Simulation summary

r2SCAN+rVV10 run on InF3(01-12) slab, ligand transfer F* + Si(CH3)3(NMe2) → NMe2* + SiF(CH3)3, which hands NMe2 to a top In atom (originally bonded to 6 F), in-plane supercell area: 1.17 nm2 finished: Bader charge of the reacting In atom at the transition state = 2.12 e, Bader charge of the reacting F atom at the transition state = -0.83 e, Bader charge of the reacting Si atom at the transition state = 2.97 e, Bader charge of the reacting N atom at the transition state = -1.28 e